compound, space group, case, theory, remark, result
MgZnO2, P3m1, "(11-20) surface, 8.2 Å film", DFT-PBE, doubtful: it includes the strain energy of another functional's geometry, surface energy 1.14 J/m2
Cu2Sb-type MnAlGe, P4/nmm, "(100) surface, 9.6 Å film", DFT-r2SCAN, -, density of states within about 0.2 eV of the Fermi level 0.386 states/eV per atom; spin polarisation near the Fermi level -29.43 %; largest spin moment on one atom 3.239 μB
orthorhombic SnSi₂Ge₃, "Pmn2₁, no. 31", -, SevenNet-l3i5 (machine-learned potential), -, elastic Debye temperature 292.0 K
cassiterite (stannic oxide), -, "substitutional In impurity at the Sn site, doped at 1 in 8, biaxially strained by +3% in the (001) plane", WC, -, substitution energy 1.90 eV
orthorhombic W₂MoSi₆, "Fmmm, no. 69", "(010) facet, t_film = 3.9 Å", DFT-r2SCAN, -, density of states within about 0.2 eV of the Fermi level 1.039 states/eV per atom
orthorhombic WHf₃Se₈, "Pmm2, no. 25", -, rev-vdW-DF2, -, volume 24.0 Å³/atom
trigonal Pt₃Se₄Te₂, "P3m1, no. 156", "free-standing 2D crystal, 1 monolayer", PBE+D3(BJ), doubtful, work function 4.75 eV
orthorhombic NbMoN₂, "Pmm2, no. 25", -, DFT-PBEsol, -, lattice constant a 2.836 Å; lattice constant b 2.890 Å; lattice constant c 5.007 Å